Task: estimate the r²SCAN on HSE06 geometries result for the Si–vacancy complex (Si_Ga–Va_Ga) in wurtzite gallium nitride [P63mc] (charge +1, spin 3/2, about C1 symmetry, nucleus: Ga with 4 N at 1.93 to 1.94 Å, 3.89 Å from the atom with the most spin, mean of 2 alike) (remark: a state with opposed spins is lower; the ground state is unsure; the isotropic part lacks core polarization; in a test radical the isotropic part was over 25% off the all-electron value).
Answer: isotropic ⁶⁹Ga hyperfine coupling a -36.4 MHz and axial ⁶⁹Ga hyperfine coupling b (A∥ = a + 2b) -0.33 MHz